A pair made of a silicon-site vacancy and arsenic on the silicon site in 4H-SiC (4H polytype, charge -2, spin 1/2, on the quasi-cubic site of Si and the quasi-cubic site of Si, about C1 symmetry, nucleus: C with 3 Si at 1.83 to 1.84 Å, with the most spin) was studied in r2SCAN on HSE06 geometries (remark: in a test radical the isotropic part was over 25% off the all-electron value), where its carbon-13 contact hyperfine coupling equals 153 MHz and its b(¹³C) (where A∥ = a + 2b) equals 58.4 MHz.